Simulation summary

r²SCAN+rVV10 predicts that the reaction P=O + HCl → P(Cl)-OH of one molecule with one P=O bond in borophosphosilicate glass with three B and two P to 14 Si (modelled as Si28B6P4O75) (at one 1.46 Å bond picked as typical, with the attacked P bonded to 4 O, and the double bond's O to 1 P, before the molecule comes) (remark: the glass is a bond-switching model) has an attacked-P Bader charge of 3.76 e and a Bader charge on the O atom of the double bond of -1.47 e.